DFT results

rhombohedral lanthanum manganese platinum boride (La2MnPt6B) (space group R-3m)
functional: DFT (r2SCAN)
5d-projected electron count per Pt site in the occupied bands: 8.9
band center ε_5d − E_F of occupied Pt states: -3.44 eV
2p-projected electron count per B site in the occupied bands: 2.7
band center ε_2p − E_F of occupied B states: -5.33 eV

hexagonal yttrium iron nitride (Y2Fe17N3) (space group P63/mmc)
functional: DFT (r2SCAN)
total magnetic moment per atom: 2.00 μ_B/atom

hexagonal hafnium nickel arsenide (HfNiAs) (space group P-6m2)
functional: DFT (r2SCAN)
⟨q_Bader⟩(Hf): 1.74 e
⟨q_Bader⟩(Ni): -0.67 e
⟨q_Bader⟩(As): -1.07 e

tetragonal intermetallic Ti5Co4Pd (space group P4/mmm)
functional: DFT (r2SCAN)
calculated energy gap: 0.00 eV

Y2ZnS4 (space group Pnma)
functional: DFT (r2SCAN)
elastic constant C11: 99.3 GPa
elastic constant C12: 50.9 GPa
elastic constant C13: 51.1 GPa
elastic constant C22: 109 GPa
elastic constant C23: 51.2 GPa
elastic constant C33: 120 GPa

monoclinic Na3Li2SbO5 (space group C2/m)
functional: DFT (r2SCAN)
mean atoms-in-molecules (AIM) basin volume for Na: 8.6 Å3
mean atoms-in-molecules (AIM) basin volume for Li: 3.4 Å3
mean atoms-in-molecules (AIM) basin volume for Sb: 9.3 Å3
mean atoms-in-molecules (AIM) basin volume for O: 17.2 Å3

Sr5Mg (space group C2/m)
functional: DFT (r2SCAN)
elastic constant C46: -1.9 GPa

RbAgLaBr5 (space group C2/c)
functional: r²SCAN+rVV10
conduction-band effective mass at 6° from the c axis: 41 mₑ

monoclinic lithium cadmium plutonium chloride (Li2CdPuCl8) (space group P2/m)
functional: hybrid DFT (HSE06)
calculated E_g^dir: 2.16 eV

monoclinic KVBrCl4 (space group C2/m)
functional: r²SCAN+U+rVV10
effective density of states in the valence band at room temperature: 2.2e+20 per cm³
spacing between the uppermost valence band and the next one of like spin: 0.04 eV
absolute VBM↑–VBM↓ separation: 0.41 eV

orthorhombic intermetallic Mg2Pt3Ga5 (space group Cmc21)
functional: DFT (r2SCAN)
5d-projected electron count per Pt site in the occupied bands: 9.1
band center ε_5d − E_F of occupied Pt states: -3.96 eV
4s-projected electron count per Ga site in the occupied bands: 1.2
band center ε_4s − E_F of occupied Ga states: -6.82 eV
4p-projected electron count per Ga site in the occupied bands: 2.3
band center ε_4p − E_F of occupied Ga states: -3.97 eV

orthorhombic intermetallic Y6GaAl5 (space group Cmmm)
functional: DFT (r2SCAN)
Y 4d projected DOS at the Fermi level (states/eV per Y atom): 0.42
Ga 4s projected DOS at the Fermi level (states/eV per Ga atom): 0.056
Ga 4p projected DOS at the Fermi level (states/eV per Ga atom): 0.14
Al 3p projected DOS at the Fermi level (states/eV per Al atom): 0.15

C9H6CoN6O2 (space group C2/m)
functional: r²SCAN+rVV10
saturation magnetic polarisation J_s: 0.14 T

orthorhombic magnesium ruthenium silicide (MgRuSi) (space group Fmmm)
functional: DFT (r2SCAN)
DOS(E_F): 0.089 per eV per atom

monoclinic thulium nickelate
functional: hybrid DFT (HSE06)
remark: 4f levels left out
calculated energy gap: 1.22 eV

AgZnGa2 (space group Pmna)
functional: DFT (r2SCAN)
CIELAB lightness: 92
CIELAB a*: 0.00
CIELAB b*: 2
C* (CIELAB color): 2